[DFT-PBEsol] FeCoGa6 (Cmmm): largest local moment = 0.36 μ_B, μ_0M_s = 0.06 T, absolute DOS spin polarization at E_F = 9 %, FM stabilisation energy against the most favourable competing order = 7 meV per magnetic atom